DFT results

Formula; Symmetry; Case; Functional; Remark; Result
Sn2Te; P63/mmc; -; r²SCAN; doubtful; mean density of states in a window of roughly ±0.2 eV centred on E_F 0.589 states/eV per atom
B2 MgLa; -; -; TPSS; -; "mean density of states in a window of roughly ±0.2 eV centred on E_F 0.999 states/eV per atom; average electron speed at the Fermi level 3.621 10⁵ m/s"
Ti2NbSb; Ama2; -0.75% biaxial strain in the (001) plane; PBEsol; -; "mean density of states in a window of roughly ±0.2 eV centred on E_F 1.349 states/eV per atom; strain energy per atom 0.946 meV per atom; ⟨σ_∥⟩ (tension positive) -1.207 GPa"
Ta4C5; I4/m; on the lattice of Ta4N5; PBEsol; -; mean density of states in a window of roughly ±0.2 eV centred on E_F 0.383 states/eV per atom